DFT results

- cristobalite-like GeSe2 (I-42d), interstitial P: r2SCAN+rVV10 Bader charge on P for defect charge state q = +3 0.48 e